DFT results

Crystal & Symmetry & Theory & DOS at the Fermi level [per eV per atom] \\
\hline
Ti4V2Mo & R-3m, #166 & r2SCAN meta-GGA & 0.66 \\
Y2MnGa10 & I4/mmm, #139 & r2SCAN meta-GGA & 0.26 \\